Computed values

1. Si$_{0.5}$Ge$_{0.5}$(100)-(2×1) slab whose dimer atoms each carry one H, surface Ge atom (bonded to H, Si and Ge, and to O of the adsorbate; level with the adsorbate-free surface's top heavy atom) beside reacted O3 (split into O (on Si) and O2 (on Ge and Si)), θ = 0.82 nm⁻²: PBEsol ΔSCF on r2SCAN+rVV10 geometries (remark: one random arrangement of the alloy; a 3p hole stands in for the 3d one; other products may be lower) Ge 3d5/2 XPS peak position on a binding-energy scale zeroed at the adsorbate-free surface's vacuum level and calibrated with one measured line 34.45 eV, Ge 3d5/2 binding energy shift relative to the substrate peak 0.77 eV
2. unpassivated germanium (100) in the p(2×2) tilted-dimer structure, surface Ge atom (bonded to 3 Ge, and to Mo of the adsorbate; 0.5 Å below the adsorbate-free surface's top heavy atom; one of 2 alike) beside reacted Mo(CO)6 (split into C5MoO5 (on Ge) and CO (on Ge)), θ = 0.78 nm⁻²: r2SCAN ΔSCF on r2SCAN+rVV10 geometries (remark: its lab check passed, but had no case like this; a 3p hole stands in for the 3d one; other products may be lower) Ge 3d5/2 XPS peak position on a binding-energy scale zeroed at the adsorbate-free surface's vacuum level and calibrated with one measured line 33.57 eV, Ge 3d5/2 binding energy shift relative to the substrate peak -0.23 eV, initial-state component of the Ge 3d5/2 binding energy shift with respect to the substrate line -0.16 eV, relaxation contribution to the Ge 3d5/2 chemical shift with respect to the substrate peak -0.07 eV